Simulation summary

1. PbCd(CN2)2 (I-42d): r²SCAN+rVV10 formation energy from the elements 0.07 eV per atom
2. IrP3H6 (R32): DFT (r2SCAN) formation energy from the elements -0.24 eV per atom
3. BaCu2F6 (I422): hybrid DFT (HSE06) formation energy from the elements -2.56 eV per atom
4. PdTlSb2O8 (Immm): hybrid DFT (HSE06) formation energy from the elements -0.95 eV per atom
5. Co4Mn4K3As7 (P4/mmm): DFT (r2SCAN) formation energy from the elements -0.43 eV per atom
6. Ag2MgPm (R-3m): DFT (r2SCAN) formation energy from the elements -0.29 eV per atom
7. LiMn2Zn2P3 (P3m1): r²SCAN+rVV10 formation energy from the elements -0.48 eV per atom
8. NaLi3Ag2S3 (Ama2): DFT (PBE) formation energy from the elements -0.89 eV per atom
9. HfSe2O6 (P21/c): r²SCAN+rVV10 formation energy from the elements -1.84 eV per atom
10. Na4Co3Mn2O10 (P-1): r²SCAN+U formation energy from the elements -1.69 eV per atom
11. GdCs3I2Cl4 (C2/c): DFT (PBE) formation energy from the elements -1.99 eV per atom
12. MgNi2(BO3)2 (Pnnm): r²SCAN+U formation energy from the elements -2.24 eV per atom
13. Tl4RhCs3 (P4/mmm): DFT (r2SCAN) formation energy from the elements -0.14 eV per atom
14. PdTl2Se2 (Pbam): optB86b-vdW formation energy from the elements -0.36 eV per atom
15. Sr2C7O3Cl2 (Amm2): r²SCAN+rVV10 formation energy from the elements -1.46 eV per atom
16. Co2YC2 (P63/mmc): DFT (r2SCAN) formation energy from the elements -0.11 eV per atom
17. In2CdIr (Cmcm): DFT (r2SCAN) formation energy from the elements -0.17 eV per atom
18. Pr4S5F2 (C2/m): DFT (r2SCAN) formation energy from the elements -2.78 eV per atom
19. CsNa2NiO3 (Pmmn): DFT (r2SCAN) formation energy from the elements -1.33 eV per atom
20. SnCa4SBr2 (Cccm): r²SCAN+rVV10 formation energy from the elements -1.69 eV per atom
21. EuHCl (R-3m): DFT (PBE) formation energy from the elements -1.47 eV per atom
22. Al2RuFe (I4/mmm): DFT (r2SCAN) formation energy from the elements -0.47 eV per atom
23. GaP: DFT (PBE) formation energy from the elements -0.43 eV per atom; vs measured: formation enthalpy -24 kcal/mol (298 K)
24. Na2TeI6 (P-31m): r²SCAN+rVV10 formation energy from the elements -0.72 eV per atom